DFT results

AuTa2F12 (space group P-1) by r2SCAN+rVV10 shifted to the HSE06 gap => n (λ = 589 nm, E at 33° to c) 1.57, principal refractive index at 589 nm (16° from b) 1.62, n(589 nm) at 41° from the a axis 1.64
CsKIrF6 (space group P312) by r2SCAN shifted to the HSE06 gap => long-wavelength index of refraction 1.46, electronic part of the relative permittivity (εel) 2.12, real refractive index (589 nm) 1.47, long-wavelength Δn 0.012, birefringence at 589 nm 0.019, direct absorption onset at α = 1 μm⁻¹ 5.29 eV
strontium scandium indium sulfide Sr2ScInS5 (space group Cmc21) by hybrid DFT (HSE06) => computed direct band gap 2.97 eV, computed band gap with SOC 2.82 eV
magnesium manganese chromium sulfide Mg2MnCr3S8 (space group R-3m) by DFT (r2SCAN) => Mn local moment 3.85 Bohr magnetons, Cr local moment 2.79 Bohr magnetons
La4N3F (space group Cmmm) by DFT (r2SCAN) => perceptual lightness L* 39, a* 3, CIELAB yellow-blue coordinate b* -10, chroma C* 10
nickel tantalum oxide NiTaO4 (space group P2/c) by r2SCAN+U => B0 188 GPa
Sb2O2Se (space group I4/mmm) by DFT (r2SCAN) => average Bader charge of Sb 1.75 e, average Bader charge of O -1.28 e, average Bader charge of Se -0.93 e
Ag2MgAsS4 (space group I-4) by hybrid DFT (HSE06) => max abs(m) in S atomic spheres 0.14 Bohr magnetons
Mg-Ag-In compound Mg3Ag5In (space group P63/mcm) by DFT (r2SCAN) => minimum Mg–Ag interatomic distance 2.65 Å, shortest Ag–Ag bond length 2.88 Å, shortest In–In bond length 2.88 Å
barium gold germanide BaAuGe (space group P63/mmc) by DFT (r2SCAN) => n(Ba 5p) per atom summed over filled states 6.0, mean energy of the filled barium 5p states measured from the Fermi level -13.48 eV, n(Au 5d) per atom summed over filled states 9.7, mean energy of the filled gold 5d states measured from the Fermi level -4.60 eV, n(Ge 4s) per atom summed over filled states 1.7, mean energy of the filled germanium 4s states measured from the Fermi level -8.00 eV
Mn-Rh-Ir compound Mn2Rh3Ir2 (space group C2/m) by DFT (r2SCAN) => N(EF) including spin-orbit coupling 0.85 per eV per atom, binding energy per atom relative to free atoms (SOC included) 5.24 eV/atom
NbMnPd6 (space group P4/mmm) by DFT (r2SCAN) => magnetization 0.45 T, spin polarization at the Fermi level 18 %
Ca-La-Pd-Zn compound CaLaPdZn (space group Amm2) by DFT (r2SCAN) => elastic tensor component C44 17.5 GPa, elastic tensor component C55 23.1 GPa, elastic tensor component C66 23.0 GPa
rubidium iridium lead hydride RbIrPbH6 (space group P3m1) by DFT (r2SCAN) => energy above the convex hull 28 meV/atom, cohesion energy 2.95 eV/atom, density ρ 6.32 g/cm³, formation energy per atom including spin-orbit coupling -0.183 eV/atom
magnesium hafnium nitride MgHf2N3 (space group Pnma) by DFT (r2SCAN) => interband part of Im ε(ω) at a photon energy of 0.5 eV 14, interband part of Im ε(ω) at a photon energy of 0.75 eV 8.3, interband part of Im ε(ω) at a photon energy of 1 eV 8.7, interband part of Im ε(ω) at a photon energy of 1.25 eV 5.6, interband part of Im ε(ω) at a photon energy of 1.5 eV 3.7, interband part of Im ε(ω) at a photon energy of 2 eV 1.9
Re2SCl12 (space group P21/m) by hybrid DFT (HSE06) => computed bandgap energy 2.59 eV